- TiW2 (P-3m1), (0001) surface, 11.0 Å film: PBEsol surface formation energy 4.0 J/m^2
- orthorhombic AlBN<sub>2</sub> (Pmc2<sub>1</sub>), point defect Si<sub>B</sub>, 1 in every 8 substituted: PBEsol computed largest energy gap near the Fermi level 2.368 eV, computed electronic gap between occupied and empty levels 0.447 eV
- rock-salt ZrN, neutral point defect V<sub>N</sub>, 32-atom supercell, Zr-rich conditions: PBEsol ΔE<sub>f</sub> -0.4 eV
- trigonal InAlN<sub>2</sub> (P3m1), point defect Zn<sub>In</sub> (site 2 of 2), 1 in every 8 substituted: optB88-vdW computed largest energy gap near the Fermi level 0.897 eV, computed electronic gap between occupied and empty levels 0.000 eV [measured: Al0.5In0.5N (alloy, wurtzite, P63mc): optical gap 2.56 eV (film, sputtered on sapphire, degenerate n-type 10^20-10^21 cm-3, Burstein-Moss shifted)]
- chalcopyrite AgGaS<sub>2</sub> (110) (I-42d), 4.0 Å thick layer: LDA mean NN distance 2.267 Å, film thickness (nucleus to nucleus) 3.042 Å, smallest interatomic separation 2.224 Å
- rhombohedral PbCdSSe (11-20) (R3m), 8.0 Å thick layer: HSE06@PBE computed bandgap energy 2.2 eV
- cubic YB<sub>6</sub> (Pm-3m): PBE DOS within ~0.2 eV of E<sub>F</sub> 0.122 states/eV per atom
- PdAu, (11-20) film, about 8 Å thick, with Cu for the outermost Au: PBEsol DOS within ~0.2 eV of E<sub>F</sub> 0.870 states/eV per atom